Calculated properties

Within PBEsol, In2GaP2Sb in P3m1 (remark: doubtful) is found to have an elastic stiffness c44 of 25.39 GPa, a ν_VRH of 0.283, an empirically estimated Vickers hardness of 4.551 GPa, a longitudinal wave speed cL in a polycrystal of 4.438 km/s, a vt (polycrystal) of 2.441 km/s and a Debye characteristic temperature from elastic data of 271.9 K.